First-principles data

- CuNiCo2 (I-4m2): MACE-MPA-0 (machine-learned potential) shear modulus (VRH average) 93.38 GPa, Hill-averaged Young's modulus 239.9 GPa, elastic modulus C11 265.4 GPa, elastic modulus C12 136.9 GPa, elastic modulus C13 151.1 GPa, elastic modulus C33 260.3 GPa
- GaCsO2 (C2/m): HSE06 shear modulus (VRH average) 44.70 GPa, Hill-averaged Young's modulus 118.2 GPa, polycrystalline Poisson's ratio ν (Hill average) 0.323, polycrystalline P-wave velocity 5.062 km s⁻¹, shear sound speed (polycrystalline) 2.591 km s⁻¹, elastic Debye temperature θD 353.3 K